- gaseous NbF5(NMe3)⁻, doublet, anion of: pentafluoro(trimethylamine)niobium: ωB97X-D3(BJ) maximum Hirshfeld atomic spin population for F 0.05, ligand spin population (Hirshfeld), NMe3 0.03